First-principles data

AM05 run on SrWO4 (space group C2/c), Ga substituting for W, 1 in 4 finished: calculated widest gap in the density of states around EF = 3.762 eV, calculated energy gap between occupied and unoccupied states = 0.000 eV
HISS run on Sn2Cd2PSb3 (space group #5) finished: calculated widest gap in the density of states around EF = 0.545 eV, calculated energy gap between occupied and unoccupied states = 0.545 eV
r2SCANh run on NpCs2Br6 (space group #225) (remark: doubtful) finished: calculated widest gap in the density of states around EF = 2.002 eV, calculated energy gap between occupied and unoccupied states = 2.002 eV
DFT-r2SCAN run on Al3Ga4P2As5 (space group #160), Si substitutional on Ga (site 3 of 4), substituted fraction x = 1/12 finished: calculated widest gap in the density of states around EF = 1.284 eV, calculated energy gap between occupied and unoccupied states = 0.000 eV
B1WC run on CdAg2GeTe4 (space group #82), neutral antisite Ge on the Cd sublattice, 32-site supercell (remark: doubtful) finished: calculated widest gap in the density of states around EF = 0.700 eV
r2SCAN-L run on β-Y2Si2O7 (space group #12), Ag substitutional on Y, substituted fraction x = 1/6 finished: calculated widest gap in the density of states around EF = 3.994 eV, calculated energy gap between occupied and unoccupied states = 0.689 eV
r2SCAN+D4 run on Cs2As3 (space group Fmmm) finished: calculated widest gap in the density of states around EF = 0.712 eV, calculated energy gap between occupied and unoccupied states = 0.712 eV
DFT-HSE06 run on MoZn3N4 (space group #31), As substitutional on N (site 2 of 3), substituted fraction x = 1/16 finished: calculated widest gap in the density of states around EF = 2.247 eV, calculated energy gap between occupied and unoccupied states = 2.247 eV
DFT-r2SCAN run on SnRbCsI6 (space group #216), Fe substitutional on Sn, substituted fraction x = 1/4 (remark: doubtful: the moment doesn't fit the electron count, so bands are partly filled on this k-mesh) finished: calculated widest gap in the density of states around EF = 0.433 eV, calculated energy gap between occupied and unoccupied states = 0.000 eV
DFT-HSE06 run on orthorhombic ZnSiN2, Br substitutional on N (site 1 of 2), 6.25% Br doping (remark: doubtful: the cells may differ in a second way, such as a distortion that only some of them made, so their differences needn't come from the stated change) finished: calculated widest gap in the density of states around EF = 2.565 eV, calculated energy gap between occupied and unoccupied states = 1.821 eV
DFT-r2SCAN run on SnLiRbF6 (space group #149) finished: calculated widest gap in the density of states around EF = 6.581 eV, calculated energy gap between occupied and unoccupied states = 6.581 eV
DFT-r2SCAN run on CuIn5S4Se4 (space group P-42m) finished: calculated widest gap in the density of states around EF = 0.613 eV, calculated energy gap between occupied and unoccupied states = 0.613 eV; vs expt.: CuIn5S4Se4 (phase not stated): band gap = 1.3 eV (film, spray pyrolysis)
RS-DDH run on Sn3TiS6Se2 (space group #5), neutral antisite S on the Sn sublattice (next to 4 S and 2 Se), 24-site supercell finished: calculated widest gap in the density of states around EF = 1.027 eV, calculated energy gap between occupied and unoccupied states = 1.027 eV
r2SCAN+D3(BJ) run on AgNO3 (space group #167), neutral O vacancy, 30-site supercell finished: calculated widest gap in the density of states around EF = 2.374 eV, calculated energy gap between occupied and unoccupied states = 2.374 eV
B3PW91 run on Sr2CN2ClBr (space group Cm) finished: calculated widest gap in the density of states around EF = 5.751 eV, calculated energy gap between occupied and unoccupied states = 5.751 eV
DFT-HSE06 run on HgCd4S3Te2 (space group #8), P substitutional on Te (site 1 of 2), substituted fraction x = 1/6 finished: calculated widest gap in the density of states around EF = 0.292 eV, calculated energy gap between occupied and unoccupied states = 0.000 eV